Calculated properties

LAK with a full core hole on r2SCAN geometries predicts that an O atom (neighbours Ga at 1.83 Å (which has 4 O), Ga at 1.92 Å (4 O), Ga at 1.98 Å (5 O); 1.82 Å from the defect) at an O vacancy (charge +2; the missing O was bonded to 3 Ga; nearest metals Ga at 2.0 Å, Ga at 2.2 Å, Ga at 2.6 Å, Ga at 3.1 Å and Ga at 3.4 Å) in amorphous Ga2O3 (1 eV broadening, energy scale calibrated to ZnO's measured peak) (remark: such values missed their lab check; a learned potential made the glass) has a photon energy at which the O K-edge absorption cross section first reaches 0.25 Mb of 532.50 eV, an O K-edge absorption centroid position in the 528–548 eV window of 538.68 eV, a 1st peak energy in O K-XANES (of 3 peaks) of 534.1 eV, an energy position of oxygen K-edge XANES peak 2 of 3 of 539.0 eV and an O K-edge XANES peak position (peak 3 of 3) of 545.8 eV.
RPBE on r2SCAN geometries gives vacancy-assisted Li migration in zirconium(IV) carbide (Fm-3m, cubic) (on the Zr sublattice, in a pair with one Zr vacancy) (remark: not checked against measurements; activation energies built on it missed their lab check) a 3D migration barrier of 4.67 eV and a highest saddle-point energy for solute jumps, relative to the most stable solute–vacancy pair of 3.99 eV.
binary-encounter-Bethe (BEB) theory on Hartree-Fock orbitals with an ωB97M-V threshold predicts that gaseous SnClBr2 (name: dibromochlorotin) (remark: this method missed its lab check) has a peak value of the total electron ionisation cross-section Q_ion of 14.2 Å².
r²SCAN predicts that platinum on the silicon site near the Si₃N₄/silicon(001) interface (in the silicon, 3.9 Å away from interface 1) (remark: one site in one model) has a 0/-1 CTL with respect to the VBM of Si of 0.69 eV.
HSE06 ΔSCF on r2SCAN+rVV10 geometries gives a C atom (in C4H12NSi; bonded to 3 H and C; one of 2 alike) of the adsorbed product of the step O-H* + SiH2(NEt2)2 → O-SiH2(NEt2)* + HNEt2 on hydroxyl-covered monoclinic HfO₂(-111) with OH densities of 2.3 nm⁻² (terminal) and 2.3 nm⁻² (bridging) (coverage 0.76 × 10¹⁴ cm⁻²) (remark: its lab check passed, but had no case like this; the product may have lower forms) a binding energy E_b of the carbon 1s level with respect to the vacuum level of the surface without adsorbates (calibrated to one measured line) of 289.81 eV.
RPBE ΔSCF on r2SCAN+rVV10 geometries gives a C atom (in C4O4W; bonded to O and W; one of 3 alike) of the adsorbed product of the step W(CO)5* → W(CO)4* + CO* (earlier: W(CO)6 dissociates at its bond to CO) on bare Co(0001) (coverage 1.19 per nm²) (remark: its lab check passed, but had no case like this; the product may have lower forms) an E_B(C 1s) (E_F = 0, calibrated to one experimental line) of 285.36 eV.
RPBE//r2SCAN+rVV10 gives the removal of one surface atom as GeBr4(g) on rutile GeO₂ with 5.6 substitutions per nm² (2 Br for one O) on its originally clean (110) facet (A = 1.07 nm² per surface cell) (remark: not checked against measurements; a rebuilt layer, which a real surface needn't reach; an upper bound; sensitive to the slab's thickness) a minimum removal energy over the sites sampled, any ligands coming from the surface of -0.93 eV.
r2SCAN+rVV10 gives the reaction F(g) → F(surface) on Au(111) surface carrying 3.4 adsorbed fluorine atoms per nm², with no termination before adsorption (A = 0.87 nm² per surface cell) (remark: this method missed its lab check) a mean energy change of the reaction on going from zero to this coverage of -2.84 eV.
PBEsol on r2SCAN+rVV10 geometries gives a (001) superlattice composed of the perovskites SrZrO₃ and BaZrO₃ (1 cation planes alternating with 1, at zero stress, P21/m space group, pseudo-cubic axes ordered a ≤ b) (remark: this method missed its lab check; its symmetry isn't settled) a high-frequency dielectric constant along a of 4.79, an electronic dielectric constant ε_∞ along b of 4.84 and a high-frequency relative permittivity parallel to the c axis of 4.80.
r2SCAN with HSE06 band edges predicts that Se incorporated on the F sublattice (Se_F) in rhombohedral aluminium trifluoride (remark: this method missed its lab check on levels) has a ZPL energy for hole capture by the -1 charge state of 6.80 eV, a Franck–Condon relaxation energy on hole trapping by the -1 charge state of 1.45 eV, an average phonon energy for hole capture in charge state -1 of 67 meV, a HR factor S, lower limit (h⁺ capture, charge state -1) of 21.8, a classical activation barrier to radiationless hole capture at a centre of charge -1 of 4.93 eV and a 300 K emission peak width (FWHM) for capture of a VBM hole by the -1 charge state of 0.79 eV.
r2SCAN+rVV10 predicts that the reaction Si-N + H2 → Si-H + H-N of one molecule with one Si-N bond in a-SiCN:H with 21 at.% H (modeled as Si₄₆N₃₂C₂₆H₂₈) (at one 1.87 Å bond picked for a low transition state, with the attacked Si bonded to 3 N and 1 C, and the leaving N to 3 Si at angles of 108° and 133° to the bond, with the molecule beside it, before it reacts) (remark: the glass is a bond-switching model) has a distance between the attacked Si and the leaving N of 1.92 angstrom, a Si–H attack distance (target atom to the attacking atom of the molecule) of 1.92 angstrom, an attacking hydrogen–transferred hydrogen separation of 0.76 angstrom and a separation between the departing nitrogen and the hydrogen being transferred of 1.98 angstrom.
B3LYP-D4/C-PCM with no outer waters gives the Ga(C₁₀H₁₂N₂O₈)(OH)²⁻ ion in water solution (distorted octahedral, singlet, ligand bound by 2 amine N and 3 carboxyl O; ligand, in any protonation state: ethylenediaminetetraacetate) a largest harmonic wavenumber of 3822 cm-1.
r2SCAN with semicore states predicts that an O atom (bonded to 2 Ga at 1.80 to 1.83 Å) in amorphous GaZnO_x (Ga/Zn = 2/1) (quenched structure 6, no defects) (remark: such values missed their lab check; a learned potential made the glass) has a ¹⁷O quadrupole coupling C_Q (eQV_zz/h) of -5.26 MHz.
r2SCAN+rVV10 predicts that W(NtBu)2(NMe2)2 adsorbed on bare Pd(111) (undissociated, 0.61 molecules/nm²) has a minimum N-Pd distance between adsorbate N and surface Pd of 2.11 angstrom, a largest change in d(W–N) from the free to the adsorbed molecule of 0.114 angstrom, a largest change in d(C–N) from the free to the adsorbed molecule of 0.035 angstrom and a largest change in d(C–H) from the free to the adsorbed molecule of 0.018 angstrom.
r2SCAN on HSE06 geometries gives S on O's site in monoclinic ZrO2 (P21/c) (charge +1, spin 1/2, on the O site with 3 Zr at a mean 2.09 Å, about C1 symmetry, nucleus: O with 3 Zr at 2.07 to 2.17 Å, 3.03 Å from the atom with the most spin) (remark: this charge is never the stable one; in a test radical the isotropic part was over 25% off the all-electron value) a ¹⁷O isotropic hyperfine coupling constant of -7.35 MHz and an anisotropic ¹⁷O hyperfine coupling constant b (A∥ = a + 2b) of -4.14 MHz.
PBEsol on r2SCAN geometries gives solute Sb atoms in iridium(IV) oxide (P4₂/mnm, tetragonal) (rich limits from the elemental reference phases or the onset of spontaneous vacancy formation, neglecting secondary compound phases) (remark: not checked against measurements; this route is in doubt) an equilibrium E_a for interstitial diffusion from the ground-state site, Ir-rich of 6.88 eV and an equilibrium E_a for interstitial diffusion from the ground-state site, O-rich of 9.53 eV.
r²SCAN gives an In atom (bonded to 5 O; 3.85 Å from the defect) at an O vacancy (charge 0; the missing O was bonded to 2 In, 1 Ga and 1 Zn; nearest metals Ga at 1.5 Å, In at 2.1 Å, In at 2.6 Å, Zn at 2.9 Å and Zn at 3.0 Å) in amorphous In-Ga-Zn-O (In:Ga:Zn = 3:2:1) (remark: not checked against measurements; a learned potential made the glass; with the core hole its sign may differ) an initial-state In 1s core-level binding energy shift relative to the In average in the defect-free film of 0.57 eV and a change in the atom's initial-state In 1s binding energy on introducing the defect of 0.15 eV.
LAK on r2SCAN geometries predicts that an O atom (bonded to 1 In and 2 Zn at 1.92 to 2.13 Å) in amorphous In-Ga-Zn-O (In:Ga:Zn = 1:1:4) (quenched structure 6, no defects) (remark: such values missed their lab check; a learned potential made the glass) has a ¹⁷O quadrupole coupling C_Q (eQV_zz/h) of 3.90 MHz.
transition-state theory on RPBE//r2SCAN+rVV10 gives the reaction C2H5* + H* → C2H6(g) (recombinative desorption) at two top atoms that face each other across a trough (In-C2H5 and P-H) on otherwise clean InP(110) (1.47 nm² cell) (remark: r2SCAN+rVV10 missed its lab check on barriers) a log10 of the rate constant in s⁻¹ at 400 °C of 4.8, a log10 of the rate constant in s⁻¹ at 550 °C of 6.3 and a log10 of the rate constant in s⁻¹ at 700 °C of 7.3.
r²SCAN predicts that an Be atom dissolved interstitially in amorphous W₄N (starting positions at the largest voids, after relaxation, mean over sites) (remark: a learned potential made the glass) has a Be magnetic moment at the energy minimum of 0 Bohr magnetons and a d_NN of Be at its relaxed site of 1.66 angstrom.
r2SCAN+rVV10 predicts that a surface Ga atom (bonded to 3 As, and to C of the adsorbate; 0.2 Å below the adsorbate-free surface's top heavy atom) beside intact adsorbed AlEt3 on bare GaAs(110) (coverage 0.74 per nm²) (remark: partly dissociated, with a bond stretched by over 18%) has a shortest Ga–As bond length of 2.47 angstrom, a max. Ga-As bond distance of 2.48 angstrom and a Ga–C bond length to the adsorbate of 2.07 angstrom.
transition-state theory on r2SCAN+rVV10 predicts that the reaction Si-O + H2 → Si-H + H-O of one molecule with one Si-O bond in Zn₂SiO₄ with an amorphous structure (breaking one 1.65 Å bond picked to give a low-energy product, where the target Si has 4 bonds to O and the outgoing O has 1 to Si and 2 to Zn, the breaking one meeting the others at 91° and 111°) (remark: not checked against measurements; a learned potential made the glass; other bonds change too; may be several orders of magnitude too high; the search is unsure in glasses with a metal; reducing the cations instead may be far more favourable; no tunnelling or back reaction) has a lg k at 25 °C (rate constant k in s⁻¹, reactant molecule already beside the bond) of -19.2 and a log10 of the reaction rate per bond in s⁻¹ at 25 °C, in equilibrium with the gas at 1 bar of -29.0.
PBE0-D3(BJ)/SMD//B3LYP-D4 predicts that aqueous H₃PO₄/H₃O⁺ scission of the Si-O bond of Si(OH)₂-O within the cyclic cluster Si(OH)₂O(SiH₂O)₃, a SiO₂ model (3 additional explicit water molecules, 1 M preassociated etchant, associative pathway) (remark: this method missed its lab check; the change with temperature is unreliable) has a log10 of the per-bond transition state theory rate in s⁻¹ at 80 °C with 1 M preformed etchant complex of 0.8 and a log10 of the per-bond transition state theory rate in s⁻¹ at 160 °C with 1 M preformed etchant complex of 0.8.
G0W0@ωB97X-D3(BJ)//ωB97X-D3(BJ) predicts that gaseous GeMe(NMe2) (name: (dimethylamido)(methyl)germanium) has a binding energy of occupied level 1, counted from the highest, with levels of like energy grouped of 8.4 eV, a binding energy of occupied level 2, counted from the highest, with levels of like energy grouped of 8.9 eV, a binding energy of occupied level 3, counted from the highest, with levels of like energy grouped of 11.3 eV, a binding energy of occupied level 4, counted from the highest, with levels of like energy grouped of 13.1 eV, a binding energy of occupied level 5, counted from the highest, with levels of like energy grouped of 13.8 eV and a binding energy of occupied level 6, counted from the highest, with levels of like energy grouped of 14.6 eV.